Computed values

| formula | symmetry | system | theory | remark | result |
|---|---|---|---|---|---|
| Y2CH2 | P-3m1 | - | PBEsol | - | near-Fermi-level density of states (DOS, window half-width ≈ 0.4 eV) 0.203 states/eV per atom |
| rhombohedral CaCo₄O₈ | R3̄m, No. 166 | Cl_O center (site 2 of 2), 1 in 16 | PBE | doubtful | near-Fermi-level density of states (DOS, window half-width ≈ 0.4 eV) 0.499 states/eV per atom; DOS spin polarization near EF -30.62 %; total spin magnetic moment of the cell 1.765 μB |
| trigonal ordered W₀.₅Mo₀.₅Al₅ | P312, No. 149 | V_Al[0] center (site 5 of 5), 36-atom cell | LDA | doubtful: the average over energy may be far from the value at the Fermi level itself, and can even change the other way | near-Fermi-level density of states (DOS, window half-width ≈ 0.4 eV) 0.279 states/eV per atom |
| rhombohedral Si₃C₂ | R3m, No. 160 | B_C center (site 4 of 4), 6.25% B | PBE+D3(BJ) | - | near-Fermi-level density of states (DOS, window half-width ≈ 0.4 eV) 0.176 states/eV per atom |